Computed values

We ran B3LYP-D4/C-PCM with no outer waters on the monoanion [Ti(OH)<sub>4</sub>(H<sub>2</sub>O)]⁻ in water solution (trigonal bipyramidal, doublet) and found that its O-H bond distance (most positive H) is 0.970 Å, its vibrational ZPE is 192.3 kJ mol⁻¹ and its number of atoms coordinated to Ti is 5.

When [Ga(CH<sub>3</sub>N<sub>5</sub>)<sub>2</sub>(OH)<sub>2</sub>(H<sub>2</sub>O)<sub>2</sub>]+ in aqueous media (octahedral, singlet, ligand bound by 2 ring N, protonated at ring N ×2; ligand, in any protonation state: 5-aminotetrazolate) is calculated with B3LYP-D4/C-PCM with no outer waters, the O-H bond distance (most positive H) is 0.971 Å, the vibrational ZPE is 543.7 kJ mol⁻¹ and the number of atoms coordinated to Ga is 6.

When aqueous [MoO(OH)(H2O)4]²⁺ (distorted octahedral, doublet) is calculated with B3LYP-D4/C-PCM with no outer waters, the O-H bond distance (most positive H) is 0.975 Å, the vibrational ZPE is 304.8 kJ mol⁻¹ and the number of atoms coordinated to Mo is 6.

When [Co(C<sub>6</sub>H<sub>5</sub>O<sub>2</sub>)(H<sub>2</sub>O)<sub>4</sub>]+ in aqueous media (octahedral, quartet, ligand bound by 1 phenolic O and 1 phenolic OH, protonated at coordinated phenolic O; ligand, in any protonation state: catecholate) is calculated with B3LYP-D4/C-PCM with no outer waters, the O-H bond distance (most positive H) is 0.971 Å, the vibrational ZPE is 514.0 kJ mol⁻¹ and the number of atoms coordinated to Co is 6.

When Ti(C<sub>6</sub>H<sub>5</sub>O<sub>7</sub>)(OH)<sub>3</sub>²⁻ (aq) (distorted octahedral, singlet, ligand bound by 1 alcohol O and 2 carboxyl O, protonated at carboxyl O; ligand, in any protonation state: citrate) is calculated with B3LYP-D4/C-PCM with no outer waters, the O-H bond distance (most positive H) is 0.968 Å, the vibrational ZPE is 409.6 kJ mol⁻¹ and the number of atoms coordinated to Ti is 6.

We ran B3LYP-D4/C-PCM with no outer waters on aqueous [Co(C3H4N2)(OH)(H2O)4]⁺ (octahedral, quartet, ligand bound by 1 ring N, protonated at ring N; ligand, in any protonation state: pyrazole) and found that its O-H bond distance (most positive H) is 0.971 Å, its vibrational ZPE is 479.2 kJ mol⁻¹ and its number of atoms coordinated to Co is 6.

We ran B3LYP-D4/C-PCM with no outer waters on [Co(H<sub>2</sub>PO<sub>4</sub>)(H<sub>2</sub>O)<sub>5</sub>]2+ (solvent: water) (octahedral, singlet, ligand bound by 1 phosphoryl O, protonated at phosphoryl O ×2; ligand, in any protonation state: phosphate) and found that its O-H bond distance (most positive H) is 0.976 Å, its vibrational ZPE is 447.1 kJ mol⁻¹ and its number of atoms coordinated to Co is 6.

When [Cd(C<sub>2</sub>O<sub>4</sub>)(H<sub>2</sub>O)<sub>4</sub>] in aqueous solution (octahedral, singlet, ligand bound by 2 carboxyl O; ligand, in any protonation state: oxalate) is calculated with B3LYP-D4/C-PCM with no outer waters, the O-H bond distance (most positive H) is 0.971 Å, the vibrational ZPE is 318.8 kJ mol⁻¹ and the number of atoms coordinated to Cd is 6.

We ran B3LYP-D4/C-PCM with no outer waters on aqueous [TiO(H3SiO4)2(H2O)3] (distorted octahedral, singlet, ligand bound by 2 O, protonated at O ×6; ligand, in any protonation state: silicate) and found that its O-H bond distance (most positive H) is 0.971 Å, its vibrational ZPE is 456.3 kJ mol⁻¹ and its number of atoms coordinated to Ti is 6.

We ran B3LYP-D4/C-PCM with no outer waters on the monoanion [GeF<sub>2</sub>(OH)<sub>3</sub>]⁻ in water solution (trigonal-bipyramidal geometry, singlet state) and found that its O-H bond distance (most positive H) is 0.970 Å, its vibrational ZPE is 118.9 kJ mol⁻¹ and its number of atoms coordinated to Ge is 5.

When the monoanion [Si(H<sub>2</sub>SiO<sub>4</sub>)(H<sub>3</sub>SiO<sub>4</sub>)(OH)<sub>2</sub>]⁻ in water solution (tetrahedral, singlet, ligand bound by 2 O, protonated at O ×5; ligand, in any protonation state: silicate) is calculated with B3LYP-D4/C-PCM with no outer waters, the O-H bond distance (most positive H) is 0.968 Å, the vibrational ZPE is 296.3 kJ mol⁻¹ and the number of atoms coordinated to Si is 4.

When [Fe(CH<sub>4</sub>N<sub>2</sub>O)(H<sub>2</sub>O)<sub>5</sub>]3+ in water (octahedral, sextet, ligand bound by 1 carbonyl O; ligand, in any protonation state: urea) is calculated with B3LYP-D4/C-PCM with no outer waters, the O-H bond distance (most positive H) is 0.973 Å, the vibrational ZPE is 497.0 kJ mol⁻¹ and the number of atoms coordinated to Fe is 6.